Computed values

With DFT-PBEsol, we obtain for SrMg2Bi2O8 (space group R-3) a harmonic mean of the directional hole effective masses of 2.616 m_0.

Calculations on SnO (space group Pmn21) (+4.5% shear strain between [100] and [001]) with r2SCAN+rVV10 yield a harmonic mean of the directional hole effective masses of 0.720 m_0.

With DFT-PBEsol, we obtain for orthorhombic CaLa<sub>2</sub>MgO<sub>5</sub> (space group Immm, orthorhombic) a harmonic mean of the directional hole effective masses of 1.411 m_0.

With TASK, we obtain for tetragonal Ca<sub>2</sub>Sb<sub>2</sub>SeSr<sub>2</sub> (space group I4/mmm, tetragonal) (constrained to the Ba<sub>2</sub>Ca<sub>2</sub>Sb<sub>2</sub>Se lattice) a harmonic mean of the directional hole effective masses of 0.565 m_0.